DFT results

HfNbO₄ (I4₁md, tetragonal) by Boltzmann equation in the hybrid HSE06 → share of the lattice thermal conductivity that is tunnelling between modes at 300 K by the Boltzmann equation in HSE06 5.13 %, mean width of the phonons, as a share of their frequency, at 300 K by the Boltzmann equation in HSE06 1.94 %
Cu2InGaS4 (I-42m) by r2SCANh → calculated least direct gap 1.30 eV, calculated band gap with spin-orbit coupling 1.28 eV, density 4.61 g/cm³, energy above competing phases 3 meV/atom
CsLiZnTe₂ (I4̄m2, tetragonal) by Slack's formula on r2SCAN+rVV10's elastic constants → lattice thermal conductivity at 300 K by Slack's formula 3.6 W/(m K)
Sm2Dy3Ge4 (P21/c) by r2SCAN → volume 24.5 Å³/atom
Mg₂IrSn(101̄2) surface (P6₃/mmc, hexagonal) by r2SCAN → work function 3.85 eV
Mo2CrIr5 (Amm2) by time-dependent r2SCAN → main peak of electron energy loss by TDDFT 29.6 eV
Cu₂AlBSe₄ (I4̄, tetragonal), gap: HSE06, wavelength: 800, thickness: 500 by r2SCAN with independent particles and HSE06's gap, where absorption reaches 1 per μm → photon energy at which absorption reaches 1 per μm 2.83 eV
K3V3O8 (P-3m1) by HSE06, on the structure from r2SCAN → electronic permittivity 3.62